Tl4SiCS6 (P-1) was studied in r²SCAN+rVV10, where its ρ equals 5.81 g cm⁻³, its energy above the lowest-energy combination of other phases equals 71 meV/atom and its cohesive energy per atom equals 3.76 eV atom⁻¹.

Within DFT-r2SCAN, HfZr$_{4}$Ge$_{3}$ (0 0 1) (I4/mcm, No. 140) is found to have a surface energy σ of 1.74 J m-2.

Within DFT-r2SCAN, rubidium cadmium trifluoride (RbCdF$_{3}$) (I4/mcm, No. 140) is found to have a formation enthalpy of -2.72 eV atom⁻¹.

Within r²SCAN+rVV10, Mg$_{29}$Ga$_{2}$Te$_{32}$ (1 1 0) (P$\bar{4}$2m, No. 111) (remark: may be polar) is found to have a surface energy σ of 0.50 J m-2.

Within the study of a defect (r²SCAN, against HSE06's band edges), O-site N in Zr$_{4}$O$_{4}$Se$_{3}$S (R3, No. 146) is found to have a defect formation enthalpy at mid-gap E$_{F}$ under the growth conditions most favourable to the defect of 0.59 eV.

Within DFT-r2SCAN, Mg$_{6}$Ni$_{13}$Rh$_{3}$Si$_{7}$ (21$\bar{3}$1) (R3m, No. 160) (nonmagnetic calculation) is found to have a surface energy σ of 1.87 J m-2.

Within DFT-r2SCAN, Zr4CuAl7 (P2/m) is found to have a magnetization M of 0.00 μB/atom.

Ba$_{4}$Sr$_{5}$Mn$_{8}$TiO$_{27}$ (R3m, No. 160) was studied in DFT-r2SCAN, where its volume equals 12.8 A^3/atom.